DFT results

hafnium carbide in Fm-3m, Zn diffusion via vacancies, on Hf's site, paired with a vacancy of Hf by optB86b-vdW on r2SCAN geometries (remark: the same calculation in r2SCAN missed its lab check) → activation energy of diffusion at a fixed vacancy concentration 2.82 eV
intermetallic Ru₂Al₃ in I4/mmm, Rh diffusion via vacancies, starting from Rh on Al's site and a vacancy of Al, whose lowest pair has Rh moved to Ru's site by RPBE on r2SCAN geometries (remark: the same calculation in r2SCAN missed its lab check; an upper bound) → activation energy of diffusion at a fixed vacancy concentration 0.64 eV